Calculated properties

[PBEsol] ordered Nb0.5Ta0.5 in Cmmm, (100) face, 8.2 Å slab: surface energy γ = 2.67 J m⁻²
[MACE-MPA-0 (machine-learned potential)] MgSc2Ga2 in P4/mbm, (100) face, 14.5 Å slab: surface energy γ = 1.44 J m⁻²
[PET-OMat-S+D3(BJ) (machine-learned potential)] naquite (FeSi), (001) face, 6.6 Å slab: surface energy γ = 3.00 J m⁻²
[PET-OMAD-S (machine-learned potential)] ZnSiN2 in R3m, (11-20) face, 6.1 Å slab: surface energy γ = 1.23 J m⁻²
[PET-OMAD-S (machine-learned potential)] alpha-NaS in P-62m, (10-10) surface, 4.4 Å film: surface energy γ = 0.43 J m⁻²
[PBEsol] Sc2Pt3Si2 in Pbam, (010) face, 13.0 Å slab: surface energy γ = 2.02 J m⁻²
[PBE] Ga2AlP2As in Cm, (010) face, 5.9 Å slab (remark: doubtful: it includes the strain energy of another functional's geometry): surface energy γ = 0.77 J m⁻²
[r²SCAN] cubic double perovskite Ba2CaMoO6, (110) face, 12.0 Å slab (remark: doubtful: it includes the strain energy of another functional's geometry): surface energy γ = 0.99 J m⁻²
[PBE] C54 TiGe2 in Fddd, (001) face, 6.6 Å slab: surface energy γ = 1.53 J m⁻²
[MACE-MPA-0 (machine-learned potential)] Al5InP3As3 in Cm, (010) surface, 12.0 Å film: surface energy γ = 0.64 J m⁻²
[PBE] MgS2 in R-3m, (11-20) face, 21.9 Å slab: surface energy γ = 0.56 J m⁻²
[LDA] tetragonal YC2, (100) face, 7.2 Å slab (remark: doubtful: it includes the strain energy of another functional's geometry): surface energy γ = 1.56 J m⁻²
[PBE] CsCl-type RuSi, (110) face, 10.4 Å slab: surface energy γ = 1.62 J m⁻²
[AM05] ordered Cd0.5Zn0.5Se in R3m, (11-20) face, 4.1 Å slab (remark: doubtful: it includes the strain energy of another functional's geometry): surface energy γ = 0.27 J m⁻²
[EAM (force field)] PtCuAl4 in I422, (100) face, 12.3 Å slab: surface energy γ = 1.25 J m⁻²
[PBEsol] CdZnSeTe in P3m1, (11-20) surface, 4.3 Å film: surface energy γ = 0.17 J m⁻²